DFT results

Calculations on an O atom (bonded to C, and to Hf of the surface; accepting an H bond from O) of intact adsorbed acetylacetone (enol) on (001) facet of monoclinic-phase HfO2, fluorinated to 7.6 bridging F per nm² (at a coverage of 0.95/nm²) with HSE06 ΔSCF on r2SCAN+rVV10 geometries (remark: its lab check passed, but had no case like this; one of several forms of this termination; the surface is metastable, as it has a lower form) yield a core-level O 1s binding energy (from the vacuum level of the adsorbate-free surface, calibrated to one measured line) of 538.30 eV and a core-level O 1s binding-energy shift (relative to the substrate's own line) of 1.82 eV. With HSE06 ΔSCF on r2SCAN+rVV10 geometries, we obtain for a surface O atom (bonded to Si, and to W of the adsorbate; 0.1 Å above the adsorbate-free surface's top heavy atom) beside the adsorbed product of the step O-WF5* + H2O2 → O-WF4(OOH)* + HF (earlier: WF6 binds at O-H and loses F as HF) on SiO2(101) (α-cristobalite, single SiOH: 4.9 nm⁻²) (at a coverage of 0.61/nm²) (remark: its lab check passed, but had no case like this; the product may have lower forms) a core-level O 1s binding energy (from the vacuum level of the adsorbate-free surface, calibrated to one measured line) of 538.25 eV and a core-level O 1s binding-energy shift (relative to the substrate's own line) of 0.30 eV. With r2SCAN ΔSCF on r2SCAN+rVV10 geometries, we obtain for a surface O atom (bonded to O and 4 La; 2.3 Å below the adsorbate-free surface's top heavy atom) beside reacted XeF2 (split into Xe (on La) and 2 × F (on La)) on clean hexagonal La2O3(0001) (at a coverage of 0.83/nm²) (remark: its lab check passed, but had no case like this; other products may be lower; a little less sure, as it converged slowly) a core-level O 1s binding energy (from the vacuum level of the adsorbate-free surface, calibrated to one measured line) of 536.12 eV. Calculations on a surface O atom (bonded to H and 2 Al, and to Al of the adsorbate; donating 2 H bonds to O; 0.1 Å above the adsorbate-free surface's top heavy atom) beside the adsorbed product of the step O-AlMe(OiPr)* + H2O2 → O-Al(OMe)(OiPr)* + H2O (earlier: AlMe2(OiPr) monomer binds at O-H and loses Me as CH4) on hydroxylated α-Al2O3(0001) surface with 15.3 bridging OH groups per nm² (at a coverage of 0.73/nm²) with HSE06 ΔSCF on r2SCAN+rVV10 geometries (remark: its lab check passed, but had no case like this; the product may have lower forms) yield a core-level O 1s binding energy (from the vacuum level of the adsorbate-free surface, calibrated to one measured line) of 536.14 eV and a core-level O 1s binding-energy shift (relative to the substrate's own line) of 1.98 eV.